rVV10 predicts that a neutral Se monovacancy in S2 Se1 Sn1 Te1 W1 (P3m1, no. 156) (vs. pure elements, 24 atoms/cell) has an E_f of 0.13 eV.
PET-MAD-S 1.6 (machine-learned potential) gives a neutral Ag-on-Au antisite defect (next to 6 Ag and 6 Au) in Ag3 Au3 In2 (P2, no. 3) (vs. pure elements, 32 atoms/cell) an E_f of -0.02 eV.